When a neutral missing Mo atom (next to 5 S and 1 Te) in a sheet of Mo₃S₅Te (calculated in a cell of 27 atoms) is calculated with DFT-PBEsol, the thickness between the outermost atoms is 3.532 angstrom, the average displacement of first-nearest-neighbor atoms away from the defect site is -0.068 angstrom and the largest host-atom relaxation distance is 0.606 angstrom.
When a substitutional Cl impurity at the O site (site 3 of 5) in SrBiVO₅ (space group P1̄) (1 of 20 replaced) is calculated with DFT-HSE06, the lattice parameter a is 6.153 angstrom, the lattice constant b is 7.029 angstrom, the unit-cell edge length c is 7.243 angstrom, the mean dopant-site bond length (CN = 2) is 2.723 angstrom and the volumetric strain based on volume per atom is 5.961 %.
When a neutral missing Te atom (site 1 of 6) in Cd₂HgTe₃ (space group Cm) (pure-element reservoirs, 36-atom supercell) is calculated with DFT-HSE06 (remark: doubtful: it includes the strain energy of another functional's geometry), the defect formation energy is 2.81 eV.
We ran DFT-r2SCAN on a substitutional Te impurity at the As site (site 2 of 3) in Ga₄Al₂PAs₅ (space group R3) (1 of 20 replaced) and found that its substitution energy E_sub is 1.27 eV.
We ran PET-OMat-S+D3(BJ) (machine-learned potential) on a neutral S-on-Se antisite (site 3 of 3) in HgZnSSe (space group Cm) (pure-element reservoirs, 48-atom supercell) and found that its defect formation energy is -0.30 eV.
When Nb8Fe (space group Fmmm) is calculated with MEAM (force field), the polycrystalline shear modulus in the Voigt-Reuss-Hill approximation is 36.41 GPa, the isotropic Young's modulus in the Voigt–Reuss–Hill (VRH) scheme is 102.1 GPa, the ν_VRH is 0.402, the aggregate compressional wave velocity V_P is 5.080 km s⁻¹, the polycrystalline shear wave velocity is 2.060 km s⁻¹ and the Debye temperature derived from elastic moduli is 269.1 K.
We ran DFT-r2SCAN on a substitutional N impurity at the O site (site 2 of 8) in Ta₂NbSbO₁₀ (space group Cm) (10% N substitution) and found that its computed largest E_g near the Fermi energy is 1.272 eV and its computed gap between the highest occupied and lowest unoccupied levels is 1.272 eV.
When Mn substituting for Ru in RuAl2 (space group Fddd) (25% Mn) is calculated with PBEsol+DMFT, the largest long-lived d-shell local moment in the paramagnetic state is 1.334 Bohr magnetons and the maximum instantaneous local moment of a d shell is 2.242 Bohr magnetons.
We ran DFT-PBEsol on the (100) facet of BaNi₂Ga₂ (space group I4/mmm) (8.3 Å slab) and found that its electron work function is 3.34 eV.
We ran DFT-r2SCAN on the (101) facet of Nb₃Pd₂ (space group I4/mmm) (5.5 Å slab) and found that its electronic DOS in a window of about ±0.2 eV centered on the Fermi energy is 0.997 states/eV per atom.
When Cd3ZnO4 (space group Cmmm) is calculated with BLYP+D3, the cell volume per atom is 13.2 Å^3/atom.
When a neutral As interstitial in Al4PAs3 (space group Pm) (32-atom cell, from the pure elements) is calculated with DFT-r2SCAN, the defect formation energy is 3.21 eV.